## K2GeTeO6 (space group R3)
r2SCAN + SOC results
valence spin splitting: 6 meV
conduction spin splitting: 0.00 meV

## CuCaK2Br5 (space group Cmc2_1)
r2SCAN + SOC results
valence spin splitting: 19 meV
valence spin splitting coefficient α: 0.25 eV Å
conduction spin splitting: 0.00 meV